## Ru4Cu3PrO12 (space group Im-3)
r2SCAN+U results
ε2 at 0.5 eV excluding the intraband (Drude) term: 28
ε2 at 0.75 eV excluding the intraband (Drude) term: 11
ε2 at 1 eV excluding the intraband (Drude) term: 6.1
ε2 at 1.25 eV excluding the intraband (Drude) term: 3.4
ε2 at 1.5 eV excluding the intraband (Drude) term: 4.5
ε2 at 2 eV excluding the intraband (Drude) term: 2.6

## vanadium diphosphide (VP2) (space group C2/m)
r²SCAN results
ε2 at 3 eV excluding the intraband (Drude) term: 20
ε2 at 5 eV excluding the intraband (Drude) term: 20

## NiHf3 (space group Pm-3n)
r²SCAN results
ε2 at 3 eV excluding the intraband (Drude) term: 12
ε2 at 5 eV excluding the intraband (Drude) term: 5.5

## CrPtO4 (space group I4_1md)
r²SCAN results
ε2 at 3 eV excluding the intraband (Drude) term: 4.2
ε2 at 5 eV excluding the intraband (Drude) term: 8.3

## LuHCl (space group R-3m)
r2SCAN+rVV10 results
ε2 at 3 eV excluding the intraband (Drude) term: 6.7
ε2 at 5 eV excluding the intraband (Drude) term: 0.66

## Zr6NiP2 (space group P-62m)
r²SCAN results
ε2 at 0.5 eV excluding the intraband (Drude) term: 71
ε2 at 0.75 eV excluding the intraband (Drude) term: 38
ε2 at 1 eV excluding the intraband (Drude) term: 34
ε2 at 1.25 eV excluding the intraband (Drude) term: 35
ε2 at 1.5 eV excluding the intraband (Drude) term: 31
ε2 at 2 eV excluding the intraband (Drude) term: 21

## Pt5Zn (space group Cmmm)
r²SCAN results
ε2 at 0.5 eV excluding the intraband (Drude) term: 141
ε2 at 0.75 eV excluding the intraband (Drude) term: 87
ε2 at 1 eV excluding the intraband (Drude) term: 63
ε2 at 1.25 eV excluding the intraband (Drude) term: 50
ε2 at 1.5 eV excluding the intraband (Drude) term: 43
ε2 at 2 eV excluding the intraband (Drude) term: 27

## Al2Zn7Ag2 (space group C2/m)
r²SCAN results
ε2 at 0.5 eV excluding the intraband (Drude) term: 72
ε2 at 0.75 eV excluding the intraband (Drude) term: 75
ε2 at 1 eV excluding the intraband (Drude) term: 61
ε2 at 1.25 eV excluding the intraband (Drude) term: 58
ε2 at 1.5 eV excluding the intraband (Drude) term: 52
ε2 at 2 eV excluding the intraband (Drude) term: 33